Calculated properties

| Crystal | Space group | Case | Method | Remark | Result |
|---|---|---|---|---|---|
| chlorinated (-111) facet of m-HfO2 carrying 9.2 Cl per square nanometre | - | reaction Hf(OH)* + 3 Cl* → Hf vacancy + HfCl3(OH)(g) at a top Hf atom (originally bonded to 4 O and 3 Cl), in-plane supercell area: 1.31 nm2 | rev-vdW-DF2//r2SCAN+rVV10 | not checked against measurements; a state may be metastable; includes the strain of a crowded layer; may include a rearrangement of the surface | etch product desorption energy 2.05 eV |
| α-cristobalite SiO2(101) surface with 4.9 single silanol groups per nm² | - | band of the bend of CH bonded to two O (the lower in wavenumber of 2 such; one mode per cell) at the reacting site after the step O-HfCl3* + HCOOH → O-HfCl2(O2CH)* + HCl (earlier: HfCl4 binds at O-H and loses Cl as HCl), slab model with a cell area of 1.6 nm² | DFT-PBEsol | such values missed their lab check in r2SCAN+rVV10; another conformer than in r2SCAN+rVV10; the product may have lower forms | band position (harmonic approximation) 1015 1/cm |
| aqueous cleavage of the Si-O bond of Si(OH)3-OPO(OH)2 (a cluster model of phosphosilicate glass) by HF with H3PO4 | - | 3 additional explicit water molecules, 1 M preassociated etchant, associative pathway | ωB97M-V/C-PCM//B3LYP-D4 | this method missed its lab check; the change with temperature is unreliable | log10(k_Eyring/s⁻¹) per bond at 80 °C with 1 mol/L pre-associated etchant 3.2; log10(k_Eyring/s⁻¹) per bond at 160 °C with 1 mol/L pre-associated etchant 2.7 |
| water molecule taken up intact or as two OH groups by an amorphous oxide of indium, gallium and zinc in the atomic ratio 1:4:1 | - | - | HISS | a learned potential made the glass; not checked against measurements, and a related check on crystals missed | standard deviation over sites beside voids of the energy of two hydroxyls relative to the undissociated molecule 0.43 eV |
| surface obtained by adding 9.4 F atoms per nm² to bare Al(100) | - | recoil ejection of AlF from the surface, one trajectory at 0 K in a 1.27 nm² cell, AlF recoiling as a unit along the outward normal with 10.63 eV, with 4 Al-F bonds to the surface and Al 2.09 Å under the highest atom, departing fragment: kicked atoms with clinging ligands, less any broken away | r2SCAN molecular dynamics | may be off, as the trajectory didn't conserve energy well | magnetic moment within the departing fragment's atomic spheres at 8.11 fs 0.00 μB; magnetic moment within the departing fragment's atomic spheres at 16.87 fs 0.00 μB; magnetic moment within the departing fragment's atomic spheres at 27.41 fs 0.32 μB; magnetic moment within the departing fragment's atomic spheres at 40.27 fs 0.32 μB; magnetic moment within the departing fragment's atomic spheres at 56.7 fs 0.31 μB; magnetic moment within the departing fragment's atomic spheres at 73.41 fs 0.32 μB |
| Ta4N5 | I4/m, no. 87 | ruthenium substitutional on tantalum | RPBE on r2SCAN geometries | not checked against measurements | Ru impurity formation energy, referenced to bulk Ru and bulk Ta 3.74 eV |
| single C atom adsorbed on clean ZrN(100) | - | - | rev-vdW-DF2 | not checked against measurements; the program warned about an electronic state | adsorption energy referenced to the isolated gas-phase atom (negative if bound) -6.233 eV |
| aqueous cleavage of the Ge-Ge bond of GeH2-Ge on an edge of a ten-atom cage cut from germanium and capped with H, as on a (100) face (a cluster model of germanium) by water | - | pure water, 3 explicit water molecules added, direct reaction, no adduct formed | ωB97M-V/SMD//B3LYP-D4 | this method missed its lab check; the change with temperature is unreliable; rough, as its top isn't a saddle; ωB97M-V's barriers for Ge and SiGe are far above those from measured etch rates | overall free-energy barrier ΔG‡ (80 °C, largest climb from the reactants or any earlier minimum) 173.0 kJ/mol; log10(k_Eyring/s⁻¹) per bond at 80 °C in pure water -12.7; overall free-energy barrier ΔG‡ (160 °C, largest climb from the reactants or any earlier minimum) 185.4 kJ/mol; log10(k_Eyring/s⁻¹) per bond at 160 °C in pure water -9.4 |
| C3H4N2 binding to [Pd(C3H4N2)(H2O)3]²⁺ in water (giving [Pd(C3H4N2)2(H2O)2]²⁺ + H2O) | - | ligand, in any protonation state: imidazole | PBE0-D3(BJ)/SMD//B3LYP-D4 with 12 explicit outer waters | the same calculation in ωB97M-V/SMD missed its lab check; the method's mean absolute error on like measurements is 3.3 log units; a structure keeps a stray imaginary mode | log K for binding at 25 °C 9.6 |
| w-AlN:Y with Y at 33.3% of cation sites | - | (0001) film, +1% biaxial strain, Al32Y16N48 SQS cell, homogeneous polarization switching via the h-BN-like structure | r2SCAN+rVV10 | - | spontaneous polarisation along c, taken as half the switched charge 99.9 μC/cm²; average anion displacement relative to the cations 1.043 Å; mean effective charge of an anion over its switching displacement -3.02 e |
| diamond(111), with one H on each top C atom, after adsorbing 1.1 HF per nm² | - | in-plane supercell area: 0.88 nm2 | r2SCAN+rVV10 | a rebuilt layer, which a real surface needn't reach; this coverage is unstable against its neighbours, or a lower structure was missed | back-bond scission count per cell 1 |
| HfSiO4 | I41/amd | Ti on Hf's site next to a vacancy of Si, charge -1, spin 1/2, about C2v symmetry, nucleus: Ti with 6 O at 1.75 to 2.37 Å, part of the defect, 3.43 Å from the atom with the most spin | PBEsol on HSE06 geometries | - | spin density integrated over the atom's Voronoi cell 0.001 electrons |
| H2O* decomposition to OH* + H* over Mo(110) in the presence of coadsorbed ethylcyclopentadienyl (EtCp) at 2.3 nm⁻² | - | periodic surface cell of 1.75 square nanometres | harmonic transition-state theory on RPBE//rev-vdW-DF2 | any barrier to entering the layer is left out | decadic logarithm of the reactive sticking coefficient at 300 °C in the absence of blocking by the layer -8.4 |
| gaseous Hf(CH2Ph)Cl3 | - | name: (benzyl)trichlorohafnium | binary-encounter-Bethe (BEB) theory on G0W0 levels//ωB97X-D3(BJ) | not checked against measurements | electron-impact ionisation rate coefficient for Maxwellian electrons at kT = 2 eV 8.4e-16 m³/s; electron-impact ionisation rate coefficient for Maxwellian electrons at kT = 3 eV 6.8e-15 m³/s; electron-impact ionisation rate coefficient for Maxwellian electrons at kT = 5 eV 4.4e-14 m³/s; electron-impact ionisation rate coefficient for Maxwellian electrons at kT = 10 eV 2.2e-13 m³/s |
| gaseous Hf(OH)3 | - | name: trihydroxohafnium | binary-encounter-Bethe (BEB) theory on G0W0 levels//ωB97X-D3(BJ) | not checked against measurements | maximum total electron-impact ionization cross section 11.4 Å²; incident electron energy at maximum ionization cross section 80 eV |
| amorphous indium gallium zinc oxide with an atomic ratio of In:Ga:Zn = 3:2:1 | - | O atom (bonded to 2 In, 1 Ga and 1 Zn; to 1 In, 1 Ga and 1 Zn without the defect; 3.34 Å from the defect) at an O vacancy (charge +2; the missing O was bonded to 1 In and 2 Ga; nearest metals Ga at 1.7 Å, In at 2.4 Å, Ga at 2.9 Å, Ga at 3.0 Å and In at 3.4 Å) | HSE06 on r2SCAN geometries | such values missed their lab check; a learned potential made the glass; includes a lasting rearrangement of the glass | electric quadrupole coupling constant C_Q of the O-17 nucleus 2.77 MHz |